Simulation summary

| Formula | Space group | Theory | Formation energy [eV/atom] |
|---|---|---|---|
| strontium copper phosphide SrCu2P2 | No. 139 | r²SCAN | -0.64 |